First-principles data

Li₂SiO₃ (space group No. 36) / B3LYP / calculated band gap 7.5 eV